DFT results

Ba3Ag4Ge4 [Immm] | r²SCAN | worst-axis resistivity scaling figure of merit ρ$_{0}$ × λ 30.6 ×10⁻¹⁶ Ω m²
rhombohedral Na$_{3}$Cd$_{3}$RuO$_{8}$ [#166] | r²SCAN | worst-axis resistivity scaling figure of merit ρ$_{0}$ × λ 507 ×10⁻¹⁶ Ω m² | transport spin polarization 100 %
Tb5Si3C [P63/mcm] | r²SCAN | worst-axis resistivity scaling figure of merit ρ$_{0}$ × λ 62.3 ×10⁻¹⁶ Ω m²
hexagonal SrAl$_{2}$Si$_{2}$ [#194] | r²SCAN | worst-axis resistivity scaling figure of merit ρ$_{0}$ × λ 128 ×10⁻¹⁶ Ω m²
PdTi4S8 [C2/m] | r²SCAN | worst-axis resistivity scaling figure of merit ρ$_{0}$ × λ 94.9 ×10⁻¹⁶ Ω m²
orthorhombic manganese diboride (MnB$_{2}$) [#71] | r²SCAN | worst-axis resistivity scaling figure of merit ρ$_{0}$ × λ 40.1 ×10⁻¹⁶ Ω m² | transport spin polarization 16 %
tetragonal W$_{2}$CoPt [#139] | r²SCAN | worst-axis resistivity scaling figure of merit ρ$_{0}$ × λ 19.4 ×10⁻¹⁶ Ω m²
La7Pt2In2 [Imm2] | r²SCAN | worst-axis resistivity scaling figure of merit ρ$_{0}$ × λ 59.5 ×10⁻¹⁶ Ω m²
tetragonal LuAu$_{2}$ [#139] | r²SCAN | worst-axis resistivity scaling figure of merit ρ$_{0}$ × λ 16.3 ×10⁻¹⁶ Ω m²
monoclinic La$_{6}$P$_{3}$TeS$_{2}$ [#12] | r²SCAN+rVV10 | worst-axis resistivity scaling figure of merit ρ$_{0}$ × λ 26.1 ×10⁻¹⁶ Ω m²
rhombohedral Mg$_{2}$Ni$_{3}$Ge [#166] | r²SCAN | worst-axis resistivity scaling figure of merit ρ$_{0}$ × λ 25.4 ×10⁻¹⁶ Ω m²
orthorhombic Ba$_{2}$AlGe$_{3}$ [#69] | r²SCAN | worst-axis resistivity scaling figure of merit ρ$_{0}$ × λ 61.8 ×10⁻¹⁶ Ω m²